DFT results

Be₂PN₃ in Cmc2₁, temperature: 300 by Boltzmann equation in r2SCAN+rVV10 → mean phonon thermal conductivity κ_ph at 300 K calculated using r2SCAN with van der Waals corrections 122.3 W/m·K, minimum principal component of κ_ph(300 K) from the BTE at the r²SCAN level 102.29 W/m·K, highest-to-lowest directional ratio of lattice thermal conductivity κ_l at 300 K obtained by solving the BTE with r2SCAN force constants 1.42, average phonon linewidth-to-frequency ratio at 300 K from the Boltzmann transport equation with r2SCAN 0.19 %, relative coherence contribution to the lattice thermal conductivity at 300 K (BTE, r2SCAN) 0.16 %
AlZnAsSe in R3m, temperature: 300 by Boltzmann equation in r2SCAN+rVV10 → mean phonon thermal conductivity κ_ph at 300 K calculated using r2SCAN with van der Waals corrections 19.3 W/m·K, minimum principal component of κ_ph(300 K) from the BTE at the r²SCAN level 17.13 W/m·K, highest-to-lowest directional ratio of lattice thermal conductivity κ_l at 300 K obtained by solving the BTE with r2SCAN force constants 1.19, average phonon linewidth-to-frequency ratio at 300 K from the Boltzmann transport equation with r2SCAN 0.64 %, relative coherence contribution to the lattice thermal conductivity at 300 K (BTE, r2SCAN) 0.33 %
gallium phosphate in I4̄, temperature: 300 by Boltzmann equation in r2SCAN+rVV10 → mean phonon thermal conductivity κ_ph at 300 K calculated using r2SCAN with van der Waals corrections 6.3 W/m·K, minimum principal component of κ_ph(300 K) from the BTE at the r²SCAN level 5.24 W/m·K, highest-to-lowest directional ratio of lattice thermal conductivity κ_l at 300 K obtained by solving the BTE with r2SCAN force constants 1.31, average phonon linewidth-to-frequency ratio at 300 K from the Boltzmann transport equation with r2SCAN 2.31 %, relative coherence contribution to the lattice thermal conductivity at 300 K (BTE, r2SCAN) 2.41 %
CuPt-ordered In₂AsP, temperature: 300 by Boltzmann equation in r2SCAN+rVV10 → mean phonon thermal conductivity κ_ph at 300 K calculated using r2SCAN with van der Waals corrections 32.6 W/m·K, minimum principal component of κ_ph(300 K) from the BTE at the r²SCAN level 32.43 W/m·K, highest-to-lowest directional ratio of lattice thermal conductivity κ_l at 300 K obtained by solving the BTE with r2SCAN force constants 1.01, average phonon linewidth-to-frequency ratio at 300 K from the Boltzmann transport equation with r2SCAN 0.80 %, relative coherence contribution to the lattice thermal conductivity at 300 K (BTE, r2SCAN) 0.00 %
ZnBe2Te3 in Imm2, temperature: 300 by Boltzmann equation in r2SCAN+rVV10 → mean phonon thermal conductivity κ_ph at 300 K calculated using r2SCAN with van der Waals corrections 21.5 W/m·K, minimum principal component of κ_ph(300 K) from the BTE at the r²SCAN level 18.97 W/m·K, highest-to-lowest directional ratio of lattice thermal conductivity κ_l at 300 K obtained by solving the BTE with r2SCAN force constants 1.32, average phonon linewidth-to-frequency ratio at 300 K from the Boltzmann transport equation with r2SCAN 0.57 %, relative coherence contribution to the lattice thermal conductivity at 300 K (BTE, r2SCAN) 0.31 %
lutetium oxyselenide in P6₃/mmc, temperature: 300 by Boltzmann equation in r2SCAN+rVV10 → mean phonon thermal conductivity κ_ph at 300 K calculated using r2SCAN with van der Waals corrections 15.4 W/m·K, minimum principal component of κ_ph(300 K) from the BTE at the r²SCAN level 11.11 W/m·K, highest-to-lowest directional ratio of lattice thermal conductivity κ_l at 300 K obtained by solving the BTE with r2SCAN force constants 1.58, average phonon linewidth-to-frequency ratio at 300 K from the Boltzmann transport equation with r2SCAN 0.92 %, relative coherence contribution to the lattice thermal conductivity at 300 K (BTE, r2SCAN) 0.79 %
SnGa₂CdP₄ in P4̄2m, temperature: 300 by Boltzmann equation in r2SCAN+rVV10 → mean phonon thermal conductivity κ_ph at 300 K calculated using r2SCAN with van der Waals corrections 30.8 W/m·K, minimum principal component of κ_ph(300 K) from the BTE at the r²SCAN level 29.21 W/m·K, highest-to-lowest directional ratio of lattice thermal conductivity κ_l at 300 K obtained by solving the BTE with r2SCAN force constants 1.08, average phonon linewidth-to-frequency ratio at 300 K from the Boltzmann transport equation with r2SCAN 0.29 %, relative coherence contribution to the lattice thermal conductivity at 300 K (BTE, r2SCAN) 0.17 %
Mo₃B₂S₉ in P6̄2m, temperature: 300 by Boltzmann equation in r2SCAN+rVV10 → mean phonon thermal conductivity κ_ph at 300 K calculated using r2SCAN with van der Waals corrections 30.0 W/m·K, minimum principal component of κ_ph(300 K) from the BTE at the r²SCAN level 1.17 W/m·K, highest-to-lowest directional ratio of lattice thermal conductivity κ_l at 300 K obtained by solving the BTE with r2SCAN force constants 37.95, average phonon linewidth-to-frequency ratio at 300 K from the Boltzmann transport equation with r2SCAN 1.11 %, relative coherence contribution to the lattice thermal conductivity at 300 K (BTE, r2SCAN) 3.78 %
GaZnAsS in R3m, temperature: 300 by Boltzmann equation in r2SCAN+rVV10 → mean phonon thermal conductivity κ_ph at 300 K calculated using r2SCAN with van der Waals corrections 22.0 W/m·K, minimum principal component of κ_ph(300 K) from the BTE at the r²SCAN level 21.63 W/m·K, highest-to-lowest directional ratio of lattice thermal conductivity κ_l at 300 K obtained by solving the BTE with r2SCAN force constants 1.02, average phonon linewidth-to-frequency ratio at 300 K from the Boltzmann transport equation with r2SCAN 1.41 %, relative coherence contribution to the lattice thermal conductivity at 300 K (BTE, r2SCAN) 0.52 %
CuAu-ordered InGaP2 in P-4m2, temperature: 300 by Boltzmann equation in r2SCAN+rVV10 → mean phonon thermal conductivity κ_ph at 300 K calculated using r2SCAN with van der Waals corrections 58.3 W/m·K, minimum principal component of κ_ph(300 K) from the BTE at the r²SCAN level 50.80 W/m·K, highest-to-lowest directional ratio of lattice thermal conductivity κ_l at 300 K obtained by solving the BTE with r2SCAN force constants 1.22, average phonon linewidth-to-frequency ratio at 300 K from the Boltzmann transport equation with r2SCAN 0.26 %, relative coherence contribution to the lattice thermal conductivity at 300 K (BTE, r2SCAN) 0.05 %
Al3AsSe2S in Cm, temperature: 300 by Boltzmann equation in r2SCAN+rVV10 → mean phonon thermal conductivity κ_ph at 300 K calculated using r2SCAN with van der Waals corrections 14.1 W/m·K, minimum principal component of κ_ph(300 K) from the BTE at the r²SCAN level 8.96 W/m·K, highest-to-lowest directional ratio of lattice thermal conductivity κ_l at 300 K obtained by solving the BTE with r2SCAN force constants 2.23, average phonon linewidth-to-frequency ratio at 300 K from the Boltzmann transport equation with r2SCAN 0.65 %, relative coherence contribution to the lattice thermal conductivity at 300 K (BTE, r2SCAN) 0.37 %
BaGe2Te3Se2 in Fd-3m, temperature: 300 by Boltzmann equation in r2SCAN+rVV10 → mean phonon thermal conductivity κ_ph at 300 K calculated using r2SCAN with van der Waals corrections 0.38 W/m·K, minimum principal component of κ_ph(300 K) from the BTE at the r²SCAN level 0.38 W/m·K, highest-to-lowest directional ratio of lattice thermal conductivity κ_l at 300 K obtained by solving the BTE with r2SCAN force constants 1.00, average phonon linewidth-to-frequency ratio at 300 K from the Boltzmann transport equation with r2SCAN 5.54 %, relative coherence contribution to the lattice thermal conductivity at 300 K (BTE, r2SCAN) 33.64 %
Bi₂AlCs₂ in Pnma, temperature: 300 by Boltzmann equation in r2SCAN+rVV10 → mean phonon thermal conductivity κ_ph at 300 K calculated using r2SCAN with van der Waals corrections 0.29 W/m·K, average phonon linewidth-to-frequency ratio at 300 K from the Boltzmann transport equation with r2SCAN 3.81 %, relative coherence contribution to the lattice thermal conductivity at 300 K (BTE, r2SCAN) 21.59 %
InPbTeI in R3m, temperature: 300 by Boltzmann equation in r2SCAN+rVV10 → mean phonon thermal conductivity κ_ph at 300 K calculated using r2SCAN with van der Waals corrections 0.89 W/m·K, minimum principal component of κ_ph(300 K) from the BTE at the r²SCAN level 0.83 W/m·K, highest-to-lowest directional ratio of lattice thermal conductivity κ_l at 300 K obtained by solving the BTE with r2SCAN force constants 1.12, average phonon linewidth-to-frequency ratio at 300 K from the Boltzmann transport equation with r2SCAN 5.30 %, relative coherence contribution to the lattice thermal conductivity at 300 K (BTE, r2SCAN) 11.00 %
CoZn₂S₃ in I4̄m2, temperature: 300 by Boltzmann equation in r2SCAN+rVV10 (remark: without scattering by spins) → mean phonon thermal conductivity κ_ph at 300 K calculated using r2SCAN with van der Waals corrections 34.2 W/m·K, minimum principal component of κ_ph(300 K) from the BTE at the r²SCAN level 28.81 W/m·K, highest-to-lowest directional ratio of lattice thermal conductivity κ_l at 300 K obtained by solving the BTE with r2SCAN force constants 1.28
Mg₂SeS in P4̄m2, temperature: 300 by Boltzmann equation in r2SCAN+rVV10 → mean phonon thermal conductivity κ_ph at 300 K calculated using r2SCAN with van der Waals corrections 19.9 W/m·K, minimum principal component of κ_ph(300 K) from the BTE at the r²SCAN level 16.96 W/m·K, highest-to-lowest directional ratio of lattice thermal conductivity κ_l at 300 K obtained by solving the BTE with r2SCAN force constants 1.26, average phonon linewidth-to-frequency ratio at 300 K from the Boltzmann transport equation with r2SCAN 0.73 %, relative coherence contribution to the lattice thermal conductivity at 300 K (BTE, r2SCAN) 0.38 %